Calculations on Sc3Se2S2 in C2/m with DFT-PBEsol yield an electronic density of states near the Fermi level (within about 0.2 eV) of 0.280 states/eV per atom.
With DFT-HSE06, we obtain for the (001) surface of MgHf2S4 in C2/m (16.4 Å film) an electronic density of states near the Fermi level (within about 0.2 eV) of 0.163 states/eV per atom.